Simulation summary

Task: estimate the r2SCAN+rVV10 result for the band of the antisymmetric C-H stretch of CH3 bonded to Pt (6 modes per cell) at the reacting site after the step Pt(MeCp)Me3 → C9H15Pt* + H* (Pt(MeCp)Me3 dissociates at a C-H bond of the ring's methyl) on Ir(111), with a quarter layer of O in fcc hollows (2×2) (1.0 nm² cell) (remark: the product may have lower forms).
Answer: average bond length for the stretching mode 1.092 Å and Cartesian spring constant between the bonded atoms along the internuclear axis 30.6 eV/Å²

Task: estimate the rev-vdW-DF2 result for the band of the O-H stretch of weakly hydrogen-bonded OH bonded to Si (4 modes per cell) at the reacting site before the step O-MoOCl3* + H2O → O-MoOCl2(OH)* + HCl (earlier: MoOCl4 binds at O-H and loses Cl as HCl) on OH-terminated α-cristobalite SiO2(101) with 4.9 single Si-OH groups per nm² (A_cell = 1.6 nm²).
Answer: average bond length for the stretching mode 0.975 Å

Q: What does DFT-PBEsol give for the band of the symmetric C-H stretch of CH3 bonded to C (3 modes per cell) at the reacting site after the step O-H* + Si(OEt)4 → O-Si(OEt)3* + EtOH on amorphous InGaZnO4 surface carrying 6.9 × 10¹⁴ OH/cm² (A_cell = 1.2 nm²) (remark: one small patch, and a learned potential made the glass; the product may have lower forms)?
A: The average bond length for the stretching mode is 1.104 Å.

Task: estimate the rev-vdW-DF2 result for the band of the N-C stretch of CH2 bonded to C and N (mixed with the N-C stretch of CH3 bonded to N; the lower in wavenumber of 2 such; one mode per cell) at the reacting site after the step Ge-H* + Hf(NEtMe)4 → Ge-Hf(NEtMe)3* + HNEtMe on H–Ge(100)(2×1) with one Ge–H bond per dimer atom (A_cell = 1.3 nm²) (remark: the product may have lower forms).
Answer: average bond length for the stretching mode 1.459 Å

Q: What does rev-vdW-DF2 give for the band of the Hf-O stretch of OH bonded to Hf and Zn (one mode per cell) at the reacting site after the step O-H* + ZnEt2 → O-ZnEt* + C2H6 on hydroxylated (-111)-oriented monoclinic HfO2 surface with 2.3 × 10¹⁴ terminal and 2.3 × 10¹⁴ bridging OH per cm² (A_cell = 1.3 nm²) (remark: the product may have lower forms)?
A: The average bond length for the stretching mode is 2.097 Å.

Task: estimate the rev-vdW-DF2 result for the band of the antisymmetric N-H stretch of weakly hydrogen-bonded NH2 bonded to Si (one mode per cell) at the reacting site after the step N-H* + N-Hf(NH2)3* → (N)2Hf(NH2)2* + NH3 (earlier: HfCl4 binds at N-H and loses Cl as HCl, then NH3 replaces the grafted group's Cl with NH2, releasing HCl (three times)) on NH2/NH-terminated β-Si3N4(0001) (6.0 NH2 nm⁻², 6.0 NH nm⁻²) (A_cell = 1.5 nm²) (remark: the product may have lower forms).
Answer: average bond length for the stretching mode 1.020 Å

Q: What does rev-vdW-DF2 give for the band of the antisymmetric Si-Cl stretch of Cl bonded to Si (one mode per cell) at the reacting site after the step SiH2Cl2(g) → SiHCl2* + H* (at an adatom and the nearest rest atom (bare Si and bare Si)) on clean silicon (111)-2×2 with adatoms (A_cell = 1.5 nm²) (remark: the product may have lower forms)?
A: The average bond length for the stretching mode is 2.072 Å.

Q: What does DFT-PBEsol give for the band of the Al-O stretch of OH bonded to two Al and Ru (one mode per cell) at the reacting site after the step Ru(chd)(CO)3 → Ru(chd)(CO)2* + CO (chd = 1,3-cyclohexadiene) on hydroxylated α-Al2O3(0001), with 15.3 bridging OH per nm² (1.4 nm² cell) (remark: the product may have lower forms)?
A: The average bond length for the stretching mode is 1.880 Å.